- amorphous oxide of In and Zn in the atomic ratio 1:5, 16 O atoms (those within 4 Å of the defect) at an O vacancy holding two H (charge 0; as two H on metals; the missing O was bonded to 4 Zn; nearest metals Zn at 1.9 Å, Zn at 1.9 Å, Zn at 2.3 Å, Zn at 2.4 Å and Zn at 3.1 Å): r²SCAN (remark: not checked against measurements; a learned potential made the glass) mean initial-state O 1s binding-energy shift (relative to the same atoms without the defect) 0.01 eV
- amorphous oxide of Ga and Zn in the atomic ratio 5:1, 18 O atoms (those within 4 Å of the defect) at an O vacancy holding two H (charge 0; as two H on metals; the missing O was bonded to 3 Ga; nearest metals Ga at 1.7 Å, Ga at 1.9 Å, Ga at 2.3 Å, Ga at 3.3 Å and Ga at 3.4 Å): r²SCAN (remark: not checked against measurements; a learned potential made the glass) mean initial-state O 1s binding-energy shift (relative to the same atoms without the defect) -0.06 eV